Computed values

crystal & space group & case & functional & result \\
\hline
La$_3$Sn & Pm$\bar{3}$m & - & DFT-PBEsol & highest zone-center phonon frequency of the computed cell 123.0 1/cm; Voigt-Reuss-Hill Poisson ratio ν$_{VRH}$ 0.267; isotropic aggregate V$_P$ 3.401 km/s; aggregate shear-wave velocity V$_S$ 1.917 km/s; elastic-constant Debye temperature T$_D$ 203.8 K \\
HfSe2 & Pbca & - & DFT-PBEsol & lowest Γ-point phonon frequency excluding acoustic modes (imaginary reported as negative) 44.83 1/cm \\
ordered Ga$_{0.5}$Al$_{0.5}$N & P4/mmm & +3% uniaxial deformation along [100] & DFT-r2SCAN & calculated lowest direct bandgap 2.301 eV \\
NbMoSi$_2$ & P3m1 & - & PET-OMat-S (machine-learned potential) & B$_0$ 169 GPa \\